Calculated properties

Calculations on ordered InSb0.5P0.5 in Cm, No. 8 with r2SCAN+D4+SOC (remark: doubtful: it includes the strain energy of another functional's geometry) yield a mixing energy relative to InSb and InP in the P63mc structure of 53.70 meV atom⁻¹.